trinickel silicide [No. 221], 5 GPa by DFT-r2SCAN -> cell volume per atom 10 A^3/atom
AgNbS3 [R3], R3 order with 50% unlike pairs by DFT-PBEsol (remark: doubtful: the gap is so narrow that the bands may be inverted) -> hole effective mass (harmonic mean over directions) 0.968 m0
PbSi2Ge3 [No. 156], +1.5% equibiaxial strain in (0001) by MACE-MPA-0 (machine-learned potential) -> cell volume per atom 25 A^3/atom
SnZr2Hf2S10 [No. 164], -0.75% equibiaxial strain in (0001) by PET-OMAD-S+D3(BJ) (machine-learned potential) -> E_strain 1.161 meV per atom, mean biaxial stress (tension positive) -1.228 GPa